Simulation summary

| Crystal | Symmetry | Theory | Result |
|---|---|---|---|
| Ba2AgSbO6 | I4/m | r²SCAN | elastic shear modulus 43.3 GPa; Young's modulus 115 GPa; ν 0.33; crystallographic density D_x 6.83 g/cm3; bulk modulus of elasticity 108 GPa; elastic anisotropy index Aᵁ 1.6 |
| C6H10O3 | P32 | r2SCAN+rVV10 | energy above the hull (EAH) 152 meV per atom; cohesive energy per atom 4.54 eV/atom; crystallographic density D_x 1.38 g/cm3 |
| NiSeS | P3m1 | r2SCAN+rVV10 | bulk resistivity times mean free path along the axis where the product is largest 16.5 ×10⁻¹⁶ Ω m² |
| NdPdTl | P-62m | r²SCAN | σ_abs/V for a small spherical nanoparticle in water at λ = 400–700 nm 14 μm²/μm³; σ_abs/V for a small spherical nanoparticle in water at λ = 700–1350 nm 5.8 μm²/μm³ |
| Ti2Co2IrPtAl2 | P-4m2 | r²SCAN | volume magnetization μ_0M 0.013 T; spin polarization at the Fermi level 15 % |
| Sc6C2PSe3 | C2/m | r²SCAN | σ_abs/V for a small spherical nanoparticle in water at λ = 400–700 nm 10 μm²/μm³; σ_abs/V for a small spherical nanoparticle in water at λ = 700–1350 nm 2.4 μm²/μm³ |
| K2H2Se | C2/c | r²SCAN | electron effective mass along [010] 0.85 m0; electron m* at 16° relative to the a–b plane normal 0.97 m0; electron m* at 16° relative to the a axis 1.7 m0 |
| ordered Hf0.5Ti0.5Rh | Fm-3m | r²SCAN | DOS at E_F 1.14 per eV per atom |
| Sr3BO5 | I4/mcm | r²SCAN | spectral position of the reflectivity minimum 720 nm; R at the reflectance dip 2 % |
| La4Ir | Cmce | r²SCAN | PDOS(E_F) of lanthanum 5d orbitals per eV per atom of La 0.96; PDOS(E_F) of lanthanum 4f orbitals per eV per atom of La 0.10; PDOS(E_F) of iridium 5d orbitals per eV per atom of Ir 0.15 |
| Ba2Ni4Ga3Sn | P-4m2 | r²SCAN | CIELAB lightness L* 80; a* value 0.00; b* (CIELAB color) 10; CIE 1976 a,b chroma 10 |
| Sc8AsSe4S3 | R-3m | r²SCAN | Im ε_inter at ħω = 3 eV 3.6; Im ε_inter at ħω = 5 eV 8.0 |